1. MgGeP2 in I-42d: PBEsol+D3 volume per atom 21.9 Å³/atom